Q: What does DFT (r2SCAN) give for Na3Cd2PdO6 (space group C2/m, #12)?
A: The EFG tensor eigenvalue Vzz for Cd is 6.29 ×10²¹ V/m² and the Cd-site field-gradient asymmetry parameter is 0.19.

Q: What does DFT (r2SCAN) give for YSc2AgC (space group P4/mmm, #123)?
A: The stiffness matrix element C11 is 197 GPa, the stiffness matrix element C12 is 59.7 GPa, the stiffness matrix element C13 is 35.6 GPa, the stiffness matrix element C33 is 181 GPa, the stiffness matrix element C44 is 51.8 GPa and the stiffness matrix element C66 is 47.8 GPa.

Q: What does DFT (r2SCAN) give for Pd3Au2Al2 (space group C2/m, #12)?
A: The atomic volume is 15.5 Å³/atom.

Q: What does DFT (r2SCAN) give for Zr5W (space group Cm)?
A: The E_f is 0.10 eV atom⁻¹.

Task: estimate the DFT (r2SCAN) result for Ru2Rh5Pt5 (space group C2/m, #12).
Answer: abs(m_spin) on Ru (SOC) 0.74 μ_B

Q: What does DFT (r2SCAN) give for YRuGe (space group Pnma, #62)?
A: The interband ε2 at 3 eV is 13 and the interband ε2 at 5 eV is 9.5.

Q: What does DFT (r2SCAN) give for Sc2S3 (space group R-3, #148)?
A: The EFG tensor eigenvalue Vzz for S is -1.81 ×10²¹ V/m², the S-site field-gradient asymmetry parameter is 0.80, the S NQCC (absolute value) is 3.04 MHz and the highest-frequency S NQR line is 1.68 MHz.

Q: What does DFT (r2SCAN) give for Sr3Al2ZrO9 (space group P-3m1)?
A: The magnetization M is 0.13 μB per atom.

Task: estimate the DFT (r2SCAN) result for ZrNiSb (space group F-43m, #216).
Answer: NN Ni–Sb separation 2.65 Å and NN Zr–Ni separation 2.65 Å

Q: What does DFT (r2SCAN) give for ScFeAl (space group Amm2)?
A: The atomic volume is 16.2 Å³/atom.

Task: estimate the DFT (r2SCAN) result for Y5Co2Ge (space group I4/mcm, #140).
Answer: atomic volume 23.8 Å³/atom

Q: What does DFT (r2SCAN) give for apatite-type Ba2La3Si3O12F?
A: The bulk modulus divided by modulus of rigidity is 2.19, the vl is 5.78 km/s, the shear-wave speed cs is 3.08 km/s, the mean sound speed is 3.44 km/s, the θD is 414 K and the lower limit of lattice thermal conductivity is 1.1 W/m·K.

Task: estimate the DFT (r2SCAN) result for Sn-119 Mossbauer data on SrMgSn (space group Pnma, #62).
Answer: Sn isomer shift relative to CaSnO3 or SnO2 1.78 mm/s, Mössbauer quadrupole splitting of tin -0.65 mm/s, EFG tensor eigenvalue Vzz for Sn 7.52 ×10²¹ V/m² and Sn-site field-gradient asymmetry parameter 0.47

Task: estimate the DFT (r2SCAN) result for Co2PdPtGe2 (space group P4mm).
Answer: n(Ge 4s) per atom summed over filled states 1.4, occupied Ge 4s band center relative to the Fermi level -9.93 eV, n(Ge 4p) per atom summed over filled states 2.9 and occupied Ge 4p band center relative to the Fermi level -4.65 eV

Task: estimate the DFT (r2SCAN) result for Y2CuGe6 (space group Amm2).
Answer: bare Drude plasma energy 3.97 eV, lowest principal unscreened plasma frequency 2.87 eV, lowest plasmon frequency 15.94 eV, negative of the ratio of the real to the imaginary part of the permittivity at 633 nm 0.24, solar absorptance of an opaque sample 36 % and luminous transmittance of a 10 nm thick film 21 %

Q: What does r2SCAN+U give for Li7MoO6 (space group P1)?
A: The effective density of states at the valence band edge at 300 K is 7.2e+20 per cm³, the separation of the two highest valence bands in the VBM spin channel is 1.73 eV and the energy spacing ΔE between the α- and β-spin valence-band tops is 1.69 eV.